crystal  space group  system  expt.  functional  result
FeNiO<sub>3</sub>  R-3, No. 148  -  -  CHGNet 0.3.0 (machine-learned potential)  volume 10 Å^3/atom
TlInS  Cmcm, No. 63  under biaxial strain of -2.4% in the (001) plane, other dimensions fixed  -  HSE06 hybrid DFT  theoretical electronic band gap 0.0 eV
Sr<sub>2</sub>Au<sub>4</sub>ZnAgAl<sub>4</sub>  C2/m, No. 12  at 1 GPa  -  HSE06 hybrid DFT  theoretical electronic band gap 0.0 eV
4H-zinc(II) sulfide  -  (0001) plane strained biaxially by +3.6%  unstrained ZnS (4H, P63mc): band gap 3.85 eV  HSE06 hybrid DFT  theoretical min. direct gap 3.129 eV